| crystal | space group | system | method | lattice parameter along the a axis [Å] | cell length b [Å] | c [Å] | density ρ [g/cm³] | mean NN distance [Å] | minimum first-shell distance around Ti [Å] |
|---|---|---|---|---|---|---|---|---|---|
| TiTaRe2 | Pmmm | +1% biaxial strain in the (010) plane | PBEsol | 3.153 | 4.318 | 4.548 | 16.12 | 2.673 | 2.673 |